## zirconium orthogermanate (ZrGeO₄) (I4₁/a)
DFT-r2SCAN results
high-frequency dielectric constant ε∞ (r2SCAN): 4.52